Calculated properties

r2SCAN predicts that Sr2MgGe2O7 melilite (remark: doubtful) has a hole mass (harmonic mean over directions) of 6.330 m_e.
PET-OMat-S (machine-learned potential) gives HfVO4 (P21/c) (remark: without LO-TO splitting) a top optical phonon of 766 cm-1.
TPSS predicts that Zr2Ti2CN3 (R3m) has a density of states within about 0.2 eV of the Fermi level of 0.352 states/eV per atom.
r2SCAN predicts that SrPbTi2O6 (Pmm2) has a theoretical band gap of 2.64 eV. Experiment gives Pb0.5Sr0.5TiO3 (alloy) an optical gap of 3.55 eV (film).
HSE06@PBE predicts that CsAgO (I4/mmm) (initial space group I4/m) has a theoretical smallest direct gap of 2.954 eV.
GFN1-xTB (tight binding) predicts that karrooite (MgTi2O5) (under biaxial strain of +1.5% in the (001) plane, other dimensions fixed) has an energy relative to the unstrained cell of 4.262 meV/atom and a mean in-plane stress, positive in tension of 4.397 GPa.
PBE gives cristobalite-like BPO4 (-1.5% strain along [110], no Poisson relaxation) a static permittivity of 4.9.
PBEsol predicts that PdNi2 (P-3m1) has a bulk modulus of 212 GPa.